Simulation summary

A-La2O3, Si replacing La, charge 0, spin 1/2, about Cs symmetry, nucleus: La with 7 O at 2.37 to 2.84 Å, 3.92 Å from the atom with the most spin by DD-PBE0 on HSE06 geometries (remark: hardly checked against measurements for such a metal; this charge is never the stable one; probably depends on the cell's size; the orbital term is left out, and may be large; the isotropic part lacks core polarization) => A_iso(¹³⁹La) -8.88 MHz, axial component T of the ¹³⁹La A-tensor (A∥ = a_iso + 2T) 2.89 MHz
NH2/H-terminated AlN(10-10) (one NH2 on each surface Al, one H on each surface N), band of the scissor of CH2 bonded to C and N (mixed with the antisymmetric deformation of CH3 bonded to C; antisymmetric deformation of CH3 bonded to N; 3 modes per cell) at the reacting site after the step N-H* + Hf(NEtMe)4 → N-Hf(NEtMe)3* + HNEtMe, 0.9 nm² surface cell by r²SCAN+rVV10 (remark: not checked against measurements; noisy force constants; the product may have lower forms) => absolute IR intensity A per cell (E-field perpendicular to the surface) 1.2 km/mol
Mn_Al at the coincidence-site-lattice interface between Al-terminated θ-CuAl2(001) and Ta-terminated WC-type TaN(0001), one solute per 1.08 nm² of interface, lattice-matched at 3:15 surface cells with a 15° twist, mismatch strain of 0.1% and -3.7% taken up by TaN by DFT (PBEsol) (remark: the same calculation in r2SCAN missed its lab check; an idealized interface, with no sites tried inside the TaN; the fracture surfaces are metastable; the conductor would break within itself first) => Rice-Wang ΔW_sep per solute, solute retained on the cleaved CuAl2 surface (< 0 embrittling) -1.50 eV
pristine (0001) facet of β-phase Si3N4, C atom (in C6H17N2Si; bonded to 3 H and Si) of reacted SiMe2(NMe2)2 (split into C6H17N2Si (on N and Si) and H (on N)), at a coverage of 0.67/nm² by HSE06 ΔSCF on r²SCAN+rVV10 geometries (remark: not checked against measurements; the surface is metastable, as it has a lower form; other products may be lower) => C 1s core-level shift with respect to C bound to 3 H and Si in gaseous bis(dimethylamino)dimethylsilane 0.39 eV